Calculated properties

1. CaCdAsH [P63mc, #186], +1% uniaxial strain along [11-20]: B1WC volume 19.7 Å³/atom
2. TiNb2Mo3 [P4/mmm, #123]: HISS density of states within about 0.2 eV of the Fermi level 0.905 states/eV per atom
3. ordered Ba0.8Ca0.2Se [R-3m, #166], +2.25% shear strain between [0001] and [1-100]: PBEsol energy relative to the unstrained cell 1.752 meV/atom, shear stress 0.762 GPa
4. NbMoAg2Al4 [P-4m2]: HSE12s volume 16.0 Å³/atom
5. Fe2CoPb [F-43m]: HSE06 (remark: doubtful: the run may have ended in a false, metastable or unconverged electronic or spin state; without LO-TO splitting) top optical phonon 167 cm-1
6. Ba3Y [Fm-3m, #225]: r²SCAN energy of formation 0.21 eV/atom
7. Tl4CuAg3S4 [I-42m, #121]: rVV10 (remark: doubtful: the cell and its end members may not have kept one structure) energy of mixing from TlCuS and TlAgS in the P4/nmm structure 14.78 meV/atom
8. Sc2NS [R3m, #160]: r²SCAN phonon-limited resistivity at 300 K 42.3 μΩ cm
9. Ga4B2As3Sb3 [P3m1], +1% biaxial strain in the (0001) plane: N12 volume 22.7 Å³/atom
10. Fe4Ag5 [I4/mmm]: PBEsol volume 14.6 Å³/atom
11. InGa4PAs4 [R3m]: r²SCAN hole mass (harmonic mean over directions) 0.152 m_e
12. SrMg2AsSb [P3m1, #156]: evGW0@r2SCAN calculated smallest direct gap 2.062 eV
13. LiBeP [P4/nmm, #129], +1.5% uniaxial strain along [001]: PBEsol (remark: doubtful) lattice thermal conductivity along the c axis at 300 K 4.478 W/(m K)
14. Fe3PdP [Pm-3m, #221]: HSE12 calculated band gap 0.00 eV
15. KICl2 [R-3m], on the lattice of RbICl2: PET-OMat-S (machine-learned potential) (remark: without LO-TO splitting) top optical phonon 243 cm-1
16. Cu2GeSe3 [Cmc21]: vdW-DF2 energy relative to the Imm2 structure 19.10 meV/atom
17. Tl2ThSnS4 [P2/m, #10]: HSE06 calculated band gap 1.43 eV
18. NiAs-type AuSn, +1% uniaxial strain along [0001]: BLYP (remark: without LO-TO splitting) top optical phonon 111 cm-1
19. GaAl2P2Sb [Imm2]: PBEsol (remark: doubtful) static permittivity 13.2
20. ordered BeSe0.5Te0.5 [I-42d, #122]: SCAN+rVV10 energy of formation -0.66 eV/atom
21. CsCuSe [Cmcm, #63], -2.4% uniaxial strain along [100]: LDA volume 33.2 Å³/atom
22. HfWTi2Si4 [Pmm2]: r²SCAN volume 15.6 Å³/atom
23. WPt2Co [Cmmm]: PBEsol+DMFT calculated band gap 0.00 eV
24. MgHfZnGa [Pmmm, #47]: r²SCAN density of states within about 0.2 eV of the Fermi level 0.313 states/eV per atom, mean Fermi velocity 6.637 10⁵ m/s